- NiPtSi [P63/mmc]: DFT-PBE DOS at E_F 0.658 states/eV per atom
- Co2LaAs2 [I4/mmm], +3% biaxial strain in the (001) plane: DFT (LDA) DOS at E_F 0.594 states/eV per atom, spin polarization ratio near the Fermi energy -27.24 %, maximum atom-resolved spin moment 0.849 Bohr magnetons, mean in-plane stress (negative in compression) 5.753 GPa
- Cu2HfZr [Pmma], at 8 GPa: PBE+SOC (remark: doubtful: the k-mesh, or the interpolation on it, may be too coarse) DOS at E_F 0.879 states/eV per atom
- TiWN2 [P3m1], on the lattice of WMoN2: DFT-PBE DOS at E_F 0.529 states/eV per atom